{"formula": "Y4InGaN6", "sg": "P2/m", "xc": "PBEsol", "hole effective mass (harmonic mean over directions) [m0]": 0.600, "VRH shear modulus G [GPa]": 76.67, "E_VRH [GPa]": 200.6, "VRH Poisson's ratio": 0.308, "longitudinal sound velocity vl (polycrystalline) [km/s]": 6.495}
{"formula": "ordered GaP₀.₄As₀.₄Sb₀.₂", "sg": "I-4m2, #119", "xc": "PBEsol", "hole effective mass (harmonic mean over directions) [m0]": 0.101, "VRH shear modulus G [GPa]": 43.04, "E_VRH [GPa]": 107.2, "elastic modulus C11 [GPa]": 136.5, "elastic modulus C12 [GPa]": 24.39}
{"formula": "YClI₂", "sg": "C2/m, #12", "xc": "mBEEF", "hole effective mass (harmonic mean over directions) [m0]": 1.219}
{"formula": "ordered Sc₀.₅In₀.₂₅Al₀.₂₅N", "sg": "R-3m, #166", "xc": "mBJ", "hole effective mass (harmonic mean over directions) [m0]": 0.747}
{"formula": "ordered Cs₀.₅Rb₁.₅S", "sg": "P-4m2, #115", "xc": "LDA", "hole effective mass (harmonic mean over directions) [m0]": 2.171}
{"formula": "LiBiW₂O₈", "sg": "I-4, #82", "xc": "r2SCAN", "remark": "doubtful: two programs disagree under PBEsol", "hole effective mass (harmonic mean over directions) [m0]": 1.549}
{"formula": "RbAlGeBr6", "sg": "P312", "xc": "PBEsol", "remark": "doubtful: two programs disagree under PBEsol", "hole effective mass (harmonic mean over directions) [m0]": 3.220}
{"formula": "YAgSe2", "sg": "P3m1", "xc": "r2SCAN", "hole effective mass (harmonic mean over directions) [m0]": 0.497}
{"formula": "CaTeF6", "sg": "Fm-3m", "xc": "WC", "hole effective mass (harmonic mean over directions) [m0]": 1.270}
{"formula": "MgPb₂SSe₂", "sg": "Cmc2₁, #36", "xc": "BLYP", "remark": "doubtful: it relaxed to a cell whose proportions differ from the given one's by over 8%", "hole effective mass (harmonic mean over directions) [m0]": 0.643}
{"formula": "ScInGaN₃", "sg": "P3m1, #156", "xc": "LDA", "hole effective mass (harmonic mean over directions) [m0]": 0.651}
{"formula": "CaZnBr₂", "sg": "R-3m, #166", "xc": "MS-PBEl", "remark": "doubtful: it relaxed to a cell whose proportions differ from the given one's by over 8%", "hole effective mass (harmonic mean over directions) [m0]": 1.433}
{"formula": "Ga5P3Se3", "sg": "Pmm2", "xc": "r2SCAN", "hole effective mass (harmonic mean over directions) [m0]": 0.626}
{"formula": "ordered Cs₀.₅Na₀.₅GeF₃", "sg": "Pm, #6", "xc": "PBEsol", "remark": "doubtful", "hole effective mass (harmonic mean over directions) [m0]": 1.973}
{"formula": "BaSiCl₆", "sg": "Fm-3m, #225", "xc": "PBEsol", "remark": "doubtful", "hole effective mass (harmonic mean over directions) [m0]": 2.806}
{"formula": "ordered Mg₀.₅Hg₀.₅Te", "sg": "P3m1, #156", "xc": "r²SCAN+rVV10", "hole effective mass (harmonic mean over directions) [m0]": 0.149}
{"formula": "Rb₂AsI₅", "sg": "I4mm, #107", "xc": "PBEsol", "hole effective mass (harmonic mean over directions) [m0]": 1.089}
{"formula": "Rb₂PoI₆", "sg": "I4/m, #87", "xc": "PBEsol", "remark": "doubtful", "hole effective mass (harmonic mean over directions) [m0]": 1.030}
{"formula": "HInSe2", "sg": "R3m", "xc": "PBEsol+D3(BJ)", "remark": "doubtful", "hole effective mass (harmonic mean over directions) [m0]": 0.713, "elastic modulus C11 [GPa]": 71.86, "elastic modulus C12 [GPa]": 34.18, "elastic modulus C13 [GPa]": 39.41, "elastic modulus C33 [GPa]": 173.4}
{"formula": "Zn₂SnSe₄", "sg": "P-42m, #111", "xc": "OFR2", "hole effective mass (harmonic mean over directions) [m0]": 0.288}
{"formula": "Pb₃CdS₄", "sg": "Pmmm, #47", "xc": "HSE06", "hole effective mass (harmonic mean over directions) [m0]": 0.118}
{"formula": "BaAg2HfSeS3", "sg": "P1", "xc": "r2SCAN", "hole effective mass (harmonic mean over directions) [m0]": 0.428, "VRH shear modulus G [GPa]": 12.60, "E_VRH [GPa]": 33.83, "highest phonon frequency at q = 0 for the cell used in the calculation [cm-1]": 359.5, "ΔH_mix relative to BaAg₂HfSe₄ (I222) and BaAg₂HfS₄ (I222) [meV/atom]": 2.199, "VRH Poisson's ratio": 0.343}
{"formula": "MoGaOCl₄", "sg": "C2, #5", "xc": "r²SCAN+rVV10", "hole effective mass (harmonic mean over directions) [m0]": 1.090, "maximum local spin moment [μB]": 0.456}
{"formula": "BaSrPb₂Sb₂O", "sg": "Imm2, #44", "xc": "v2-sregTM", "hole effective mass (harmonic mean over directions) [m0]": 0.292}
{"formula": "Sn2Ge2SSe3", "sg": "Pm", "xc": "r2SCAN", "hole effective mass (harmonic mean over directions) [m0]": 0.435}
{"formula": "K₂TiBr₄Cl₂", "sg": "I4/mmm, #139", "xc": "r²SCAN+rVV10", "remark": "doubtful", "hole effective mass (harmonic mean over directions) [m0]": 0.994}
{"formula": "Mg6PbO8", "sg": "Fm-3m", "xc": "r²SCAN+rVV10", "remark": "doubtful", "hole effective mass (harmonic mean over directions) [m0]": 1.461}
{"formula": "CaPbCdO2Cl2", "sg": "Cm", "xc": "PBEsol", "remark": "doubtful", "hole effective mass (harmonic mean over directions) [m0]": 0.955}
{"formula": "BaSrY2Se6", "sg": "Cm", "xc": "optB88-vdW", "hole effective mass (harmonic mean over directions) [m0]": 0.762}
{"formula": "Na2HOCl", "sg": "P21/m", "xc": "mTASK", "remark": "doubtful", "hole effective mass (harmonic mean over directions) [m0]": 3.429}
{"formula": "Ga₅AlP₃As₃", "sg": "P3m1, #156", "xc": "PBEsol", "hole effective mass (harmonic mean over directions) [m0]": 0.170, "VRH shear modulus G [GPa]": 46.78, "E_VRH [GPa]": 116.7, "elastic modulus C11 [GPa]": 147.9, "elastic modulus C12 [GPa]": 46.41}
{"formula": "MgAgGaSe₂S", "sg": "P1, #1", "xc": "r2SCAN", "hole effective mass (harmonic mean over directions) [m0]": 0.982, "highest phonon frequency at q = 0 for the cell used in the calculation [cm-1]": 381.7, "ΔH_mix relative to MgAgGaSe₃ (Cm) and MgAgGaS₃ (Cm) [meV/atom]": -4.575}